First-principles data

At the PBEsol level, anti-site disordering in Al2La [Fd-3m] (long-range order parameter 0.01, where 1 is ordered and 0 random) (remark: the lattice partly rebuilt itself on relaxing; a cell changed shape, which a film might not allow; not fully relaxed) shows a root-mean-square displacement of the atoms from their lattice sites of 1.34 Å and a largest principal strain against the perfect crystal at equal volume (in any cell, uncertain by up to 2 points) of 7.7 %. At the PBEsol on HSE06 geometries level, S on Si's site next to interstitial F in diamond cubic Si [Fd-3m] (charge 0, spin 1/2, about Cs symmetry, nucleus: Si with 4 Si at 2.36 to 2.37 Å, 5.88 Å from the atom with the most spin, mean of 3 alike) (remark: probably depends on the cell's size; sensitive to the k-mesh) shows a net spin on the atom (in its Voronoi cell) of 0.006 electrons. At the transition-state theory with Eckart tunneling on r2SCAN-D4//ωB97X-D3(BJ) level, the silylation channel of the gas-phase ZrCl4 + Si2Cl6 reaction leading to Zr(SiCl3)Cl3 + SiCl4 (remark: not checked against measurements) shows a log10 of the rate constant in cm³ molecule⁻¹ s⁻¹ (100 °C, high-pressure limit) of -41.7, a log10 of the rate constant in cm³ molecule⁻¹ s⁻¹ (200 °C, high-pressure limit) of -36.1, a log10 of the rate constant in cm³ molecule⁻¹ s⁻¹ (300 °C, high-pressure limit) of -32.4 and a log10 of the rate constant in cm³ molecule⁻¹ s⁻¹ (400 °C, high-pressure limit) of -29.8. According to DD-r2SCAN, a nearest-neighbor B_Si–O_N pair in sinoite (disilicon dinitride oxide) (in its lowest form at each charge) (remark: not checked against measurements) has a transition level above valence band (+1/0) of 0.91 eV, a pressure coefficient of the transition level's height above the valence band (+1/0) of 9 meV/GPa and a pressure coefficient of the transition level's depth below the conduction band (+1/0) of 54 meV/GPa. According to rev-vdW-DF2, Rh(acac)3* ⟶ Rh(acac)2* + acac* over Rh(111) at a precoverage of 3.8 CO nm⁻² (1.57 nm² cell, acac: acetylacetonate) (remark: this method missed its lab check on clean surfaces' barriers; any barrier to entering the layer is left out; DFT didn't follow the whole path) has an energy of the transition state relative to the gas-phase reactant of -1.74 eV. At the RPBE on rescaled PBEsol geometries level, the (40-43) surface of Co [P63/mmc] (unreconstructed, terrace ending in a close pair of planes, vicinal to (10-11), second lowest-energy edge termination in PBEsol, whose least coordinated atom is Co with 6 neighbours) (remark: not checked against measurements) shows a work function of 4.41 eV. Measurements on Co (phase not stated) find a work function of 5 eV (clean surface in vacuum). According to HSE06 ΔSCF on r2SCAN+rVV10 geometries, a C atom (bonded to H, 2 C and Ru; one of 8 alike) of intact adsorbed Ru(EtCp)2 on bare α-Al2O3(0001) (coverage 0.73 per nm²) (remark: not checked against measurements) has a core-level C 1s binding-energy shift (relative to C bonded to H, 2 C and Ru in gaseous Ru(EtCp)2, a mean over 8 such atoms) of 0.33 eV. According to r2SCAN+rVV10, a Mo atom (in Cl3Mo; bonded to 3 Cl, and to 3 Ir of the surface) of the adsorbed product of the step MoCl4* → MoCl3* + Cl* (earlier: MoCl5 dissociates at its bond to Cl) on bare Ir(111) surface (coverage 0.98 per nm²) (remark: the product may have lower forms) has a shortest bond length Mo-Cl of 2.34 Å, a longest bond length Mo-Cl of 2.43 Å, a shortest bond length Mo-Ir (to the surface) of 2.38 Å, a longest bond length Mo-Ir (to the surface) of 3.02 Å and a height above the adsorbate-free surface's top heavy atom of 2.1 Å.